{"compound": "trigonal tantalum disilicide", "space_group": "P3_212", "system": "neutral Vac_Ta center, 27-atom cell, Ta-rich", "method": "DFT-PBEsol", "formation enthalpy [eV]": 3.61}